Simulation summary

Compound, Space group, Theory, Result, experiment
AlSrLiF6, "P2_1/c, monoclinic", r2SCAN shifted to the HSE06 gap, static index of refraction (electronic only) 1.41; high-frequency dielectric constant 1.99; RI at 589 nm 1.42; long-wavelength birefringence 0.008; birefringence (λ = 589 nm) 0.008; constringence 130, "AlSrLiF6 (P-31c): refractive index 1.41 (single crystal, Ce-doped laser host)"
Hg2Fr3F7, "I4/mmm, tetragonal", r2SCAN shifted to the HSE06 gap, static index of refraction (electronic only) 1.67; high-frequency dielectric constant 2.79; RI at 589 nm 1.70; long-wavelength birefringence 0.004; birefringence (λ = 589 nm) 0.003; constringence 38, -
Sc3TeCl7, "P3m1, trigonal", r2SCAN+rVV10 shifted to the HSE06 gap, static index of refraction (electronic only) 2.01; high-frequency dielectric constant 4.05; RI at 589 nm 2.12; long-wavelength birefringence 0.062; birefringence (λ = 589 nm) 0.091; constringence 10, -
C6H6AsBrO3, P21/c, r2SCAN+rVV10 shifted to the HSE06 gap, static index of refraction (electronic only) 1.80; high-frequency dielectric constant 3.24; RI at 589 nm 1.84; long-wavelength birefringence 0.255; birefringence (λ = 589 nm) 0.288; constringence 26, -
AgNdBaTe2Se, "Cmcm, orthorhombic", r2SCAN+rVV10 shifted to the HSE06 gap, static index of refraction (electronic only) 2.78; high-frequency dielectric constant 7.71; RI at 589 nm 3.17; long-wavelength birefringence 0.081; birefringence (λ = 589 nm) 0.185; photon energy at which the direct absorption coefficient reaches 1 μm⁻¹ 1.93 eV, -
MnONH, R3m, r2SCAN+rVV10 shifted to the HSE06 gap, static index of refraction (electronic only) 2.47; high-frequency dielectric constant 6.09; RI at 589 nm 2.61; long-wavelength birefringence 0.350; birefringence (λ = 589 nm) 0.420; constringence 14, -
CsNaAg2Se2, P-3m1, r2SCAN+rVV10 shifted to the HSE06 gap, static index of refraction (electronic only) 2.52; high-frequency dielectric constant 6.36; RI at 589 nm 2.73; long-wavelength birefringence 0.383; birefringence (λ = 589 nm) 0.397; photon energy at which the direct absorption coefficient reaches 1 μm⁻¹ 1.17 eV, -
Cs3MnF6, I4/mmm, r2SCAN+U shifted to the HSE06 gap, static index of refraction (electronic only) 1.51; high-frequency dielectric constant 2.29; RI at 589 nm 1.52; long-wavelength birefringence 0.040; birefringence (λ = 589 nm) 0.044; constringence 65, -
UMg2Li3O6, "C2/m, monoclinic", r2SCAN+U shifted to the HSE06 gap, static index of refraction (electronic only) 1.86; high-frequency dielectric constant 3.46; RI at 589 nm 1.89; long-wavelength birefringence 0.083; birefringence (λ = 589 nm) 0.089; constringence 41, -
ThInLiCl6, "P-31c, trigonal", r2SCAN+rVV10 shifted to the HSE06 gap, static index of refraction (electronic only) 1.80; high-frequency dielectric constant 3.25; RI at 589 nm 1.84; long-wavelength birefringence 0.001; birefringence (λ = 589 nm) 0.003; constringence 27, -
URb2I4F2, "C2/m, monoclinic", r2SCAN+U shifted to the HSE06 gap, static index of refraction (electronic only) 1.76; high-frequency dielectric constant 3.10; RI at 589 nm 1.80; long-wavelength birefringence 0.127; birefringence (λ = 589 nm) 0.149; constringence 27, -
Bi3Se2S2Cl, "C2/m, monoclinic", r2SCAN+rVV10 shifted to the HSE06 gap, static index of refraction (electronic only) 3.63; high-frequency dielectric constant 13.1; RI at 589 nm 4.30; long-wavelength birefringence 0.199; birefringence (λ = 589 nm) 0.641; photon energy at which the direct absorption coefficient reaches 1 μm⁻¹ 1.46 eV, -
C9H8Br2O, "P2_1/c, monoclinic", r2SCAN+rVV10 shifted to the HSE06 gap, static index of refraction (electronic only) 1.80; high-frequency dielectric constant 3.25; RI at 589 nm 1.84; long-wavelength birefringence 0.048; birefringence (λ = 589 nm) 0.053; constringence 27, -
Cd2MgPbF8, "P2/m, monoclinic", r2SCAN shifted to the HSE06 gap, static index of refraction (electronic only) 1.59; high-frequency dielectric constant 2.53; RI at 589 nm 1.61; long-wavelength birefringence 0.029; birefringence (λ = 589 nm) 0.028; constringence 42, -
MgH10As4O16, "P-1, triclinic", r2SCAN+rVV10 shifted to the HSE06 gap, static index of refraction (electronic only) 1.62; high-frequency dielectric constant 2.61; RI at 589 nm 1.63; long-wavelength birefringence 0.072; birefringence (λ = 589 nm) 0.074; constringence 63, -
C7H7BF3KO, "Pca2_1, orthorhombic", r2SCAN+rVV10 shifted to the HSE06 gap, static index of refraction (electronic only) 1.61; high-frequency dielectric constant 2.58; RI at 589 nm 1.64; long-wavelength birefringence 0.105; birefringence (λ = 589 nm) 0.118; constringence 28, -
Ir2YK3O9, "P6_3/mmc, hexagonal", r2SCAN shifted to the HSE06 gap, static index of refraction (electronic only) 2.45; high-frequency dielectric constant 5.99; RI at 589 nm 3.25; long-wavelength birefringence 0.480; birefringence (λ = 589 nm) 1.505; photon energy at which the direct absorption coefficient reaches 1 μm⁻¹ 2.19 eV, -
Cs2TlNiOF5, I4mm, r2SCAN+U shifted to the HSE06 gap, static index of refraction (electronic only) 1.71; high-frequency dielectric constant 2.92; RI at 589 nm 1.74; long-wavelength birefringence 0.135; birefringence (λ = 589 nm) 0.149; constringence 26, -
CsMnPO4, Pna21, r2SCAN+U shifted to the HSE06 gap, static index of refraction (electronic only) 1.61; high-frequency dielectric constant 2.59; RI at 589 nm 1.62; long-wavelength birefringence 0.000; birefringence (λ = 589 nm) 0.001; constringence 59, -
C11H9NO2, "P-1, triclinic", r2SCAN+rVV10 shifted to the HSE06 gap, static index of refraction (electronic only) 2.03; high-frequency dielectric constant 4.10; RI at 589 nm 2.38; long-wavelength birefringence 1.050; birefringence (λ = 589 nm) 1.769; photon energy at which the direct absorption coefficient reaches 1 μm⁻¹ 2.58 eV, -
C15H14O6, "P2_1, monoclinic", r2SCAN+rVV10 shifted to the HSE06 gap, static index of refraction (electronic only) 1.68; high-frequency dielectric constant 2.81; RI at 589 nm 1.70; long-wavelength birefringence 0.146; birefringence (λ = 589 nm) 0.163; constringence 36, -
paralaurionite (PbOHCl), -, r2SCAN+rVV10 shifted to the HSE06 gap, static index of refraction (electronic only) 2.09; high-frequency dielectric constant 4.36; RI at 589 nm 2.16; long-wavelength birefringence 0.145; birefringence (λ = 589 nm) 0.173; constringence 21, -
C6H10Cl2N2O, "P-1, triclinic", r2SCAN+rVV10 shifted to the HSE06 gap, static index of refraction (electronic only) 1.76; high-frequency dielectric constant 3.08; RI at 589 nm 1.79; long-wavelength birefringence 0.260; birefringence (λ = 589 nm) 0.291; constringence 28, -
C17H15BrN2O3, "P-1, triclinic", r2SCAN+rVV10 shifted to the HSE06 gap, static index of refraction (electronic only) 1.75; high-frequency dielectric constant 3.07; RI at 589 nm 1.80; long-wavelength birefringence 0.228; birefringence (λ = 589 nm) 0.256; constringence 24, -